DFT results

With r²SCAN, we obtain for TlUOsO6 (Imma, #74) an effective mass of electrons of 4.00 m₀.
Calculations on Rb2SrCr2O8 (R-3m, #166) with r²SCAN yield an effective mass of electrons of 4.70 m₀.